Computed values

A (110)-oriented surface of Tm3CdN (Pm-3m) was studied in DFT-r2SCAN, where its surface energy equals 1.50 J/m².